According to SevenNet-0 (machine-learned potential), BaPd4B(001) (space group #62) (11.9 Å slab) has a surface formation energy of 0.68 J m⁻².
At the HSE06 level, La6RhCo2(11-20) (space group #162) (7.0 Å slab) (remark: doubtful: it includes the strain energy of another functional's geometry) shows a surface formation energy of 0.85 J m⁻².